## RbCaSb (space group P4/nmm, No. 129)
r²SCAN results
shear modulus: 10 GPa
Young's modulus: 26 GPa

## Mo2SBr2 (space group Cmcm)
r²SCAN+rVV10 results
shear modulus: 15 GPa
Young's modulus: 39 GPa

## Pr3Ni2B2N3 (space group I4/mmm)
r²SCAN results
shear modulus: 83 GPa
Young's modulus: 213 GPa

## LiCoSbO4 (space group Imma, No. 74)
r²SCAN results
shear modulus: 58 GPa
Young's modulus: 148 GPa

## Ti3GeC2 MAX phase
r²SCAN results
shear modulus: 139 GPa
Young's modulus: 334 GPa
experimental value: shear modulus = 142 GPa, Young's modulus = 340 GPa

## clinopyroxene NaInGe2O6
r²SCAN+rVV10 results
shear modulus: 43 GPa
Young's modulus: 112 GPa

## ZrTaPt6 (space group P63/mmc, No. 194)
r²SCAN results
shear modulus: 110 GPa
Young's modulus: 289 GPa

## CrSb3(PO4)6 (space group R3, No. 146)
r²SCAN+U results
shear modulus: 51 GPa
Young's modulus: 125 GPa

## Ag2CuSbTe4 (space group I-42m, No. 121)
r²SCAN+rVV10 results
shear modulus: 12 GPa
Young's modulus: 33 GPa

## BaCdGa3 (space group I-4m2, No. 119)
r²SCAN results
shear modulus: 31 GPa
Young's modulus: 77 GPa

## V3Rh2 (space group I4/mmm)
r²SCAN results
shear modulus: 68 GPa
Young's modulus: 185 GPa

## Ta2VC3 (space group C2/m, No. 12)
r²SCAN results
shear modulus: 220 GPa
Young's modulus: 528 GPa

## YZrN2 (space group R-3m, No. 166)
r²SCAN results
shear modulus: 156 GPa
Young's modulus: 378 GPa

## MgZn2BeO4 (space group I-42m)
r²SCAN results
shear modulus: 62 GPa
Young's modulus: 164 GPa

## ZrNbTe4 (space group C2/m)
r²SCAN results
shear modulus: 17 GPa
Young's modulus: 40 GPa

## TaNbC2 (space group R-3m)
r²SCAN results
shear modulus: 224 GPa
Young's modulus: 547 GPa